interstitial H in the HfSiO$_{4}$/Si(001) interface region, 7.6 Å into the amorphous HfSiO4 from interface 2, the lower (001) face of Si against HfSiO4, bonded to 1 O at charge +1, bonded to 1 Si at charge -1, Fermi level at the VBM of Si, against H2 molecules | HSE06 (remark: one site in one model; not checked against measurements) | formation energy for a defect charge of +1: 0.35 eV | formation energy for a defect charge of -1: 1.24 eV
CHNH2 adsorbed on Al/Cu-terminated θ-CuAl2(101) | RPBE//rev-vdW-DF2 (remark: the same calculation in rev-vdW-DF2 missed its lab check) | energy of formation from CH$_{4}$(g), NH$_{3}$(g) and H$_{2}$(g): 2.05 eV
PH adsorbed on Al/Cu-terminated η2-CuAl(001) (axes b < c < a) | r²SCAN+rVV10//rev-vdW-DF2 (remark: the same calculation in rev-vdW-DF2 missed its lab check) | formation energy ΔE$_{f}$ with respect to gaseous PH$_{3}$ and H$_{2}$: -1.10 eV
Cl interstitial in amorphous In$_{2}$O$_{3}$, mean over sites, Fermi level at the conduction band minimum, against ½Cl$_{2}$ | r2SCAN (remark: a learned potential made the glass; not checked against measurements) | energy of formation for charge state -1: -0.47 eV
CH$_{2}$OH adsorbed on Rh(211) with a precoverage of 9.4 CO nm⁻², supercell area of 1.07 nm² | rev-vdW-DF2 (remark: this method missed its lab check on clean surfaces) | energy of formation from CH$_{4}$(g), H$_{2}$O(g) and H$_{2}$(g): 1.38 eV | change in adsorption energy relative to the clean surface (positive = weaker binding): 0.82 eV
one extra water molecule, undissociated or as two hydroxyl groups, in amorphous In-Ga oxide with In:Ga = 1:5, at a site beside a void where it rests at charge 0 as two hydroxyls, with O bonded to Ga at 1.94 Å, In at 2.18 Å, In at 2.62 Å, and O bonded to Ga at 2.06 Å, In at 2.15 Å, Fermi level at the conduction band minimum, against water vapour | r2SCAN (remark: a learned potential made the glass; not checked against measurements, and a related check on crystals missed; without dispersion; one site in one model; includes a lasting rearrangement of the glass) | energy of formation for charge state 0: -0.79 eV
Pt(111)-adsorbed Si(CH$_{3}$)$_{2}$(OC(CH$_{3}$)(CHC(CH$_{3}$)(O))) | optB88-vdW//rev-vdW-DF2 (remark: the same calculation in rev-vdW-DF2 missed its lab check) | ΔE$_{f}$ [CH$_{4}$(g)/H$_{2}$O(g)/SiH$_{4}$(g)/H$_{2}$(g) reference]: 2.40 eV
CCHCHCHC adsorbed on the Al/Ir-terminated (110) surface of IrAl precovered with Al at 15.6 nm⁻², supercell area of 1.02 nm² | r²SCAN+rVV10//rev-vdW-DF2 (remark: the same calculation in rev-vdW-DF2 missed its lab check on clean surfaces) | formation energy ΔE$_{f}$ with respect to gaseous CH$_{4}$ and H$_{2}$: 6.49 eV | change in adsorption energy relative to the clean surface (positive = weaker binding): 0.19 eV
one more O atom on RhAl(110) with Al/Rh termination and 5.9 O per nm² already adsorbed, supercell area of 1.01 nm² | optB88-vdW//rev-vdW-DF2 (remark: the same calculation in rev-vdW-DF2 missed its lab check on clean surfaces) | formation energy ΔE$_{f}$ with respect to gaseous H$_{2}$O and H$_{2}$: -0.67 eV | change in adsorption energy relative to the clean surface (positive = weaker binding): 0.06 eV
SiH3SiHSiH3 adsorbed on Si-terminated tetragonal MoSi2(112) precovered with 2.4 (CH3)3CN per nm², 1.65 nm² cell | RPBE//rev-vdW-DF2 (remark: the same calculation in rev-vdW-DF2 missed its lab check on clean surfaces; the layer rearranges into a higher form than its reference, and a lower one may exist) | formation energy ΔE$_{f}$ with respect to gaseous SiH$_{4}$ and H$_{2}$: 0.96 eV
Ni(CO)$_{2}$ surface species on a Ni$_{2}$Al$_{3}$(10$\bar{1}$1) slab with aluminum termination | r²SCAN+rVV10//rev-vdW-DF2 (remark: the same calculation in rev-vdW-DF2 missed its lab check) | formation energy (reference phases: Ni(s), CH$_{4}$(g), H$_{2}$O(g), H$_{2}$(g)): 2.24 eV
O atom in an interstitial position near the boundary between monoclinic HfO$_{2}$(001) and amorphous SiO$_{2}$, 0.1 Å into the monoclinic HfO2 from interface 1, bonded to 1 O at charge +2, bonded to 2 Si at charge -2, Fermi level at the VBM of monoclinic HfO2, against O2 molecules | HISS (remark: one site in one model; its depth differs with its charge; not checked against measurements) | formation energy for a defect charge of +1: -0.77 eV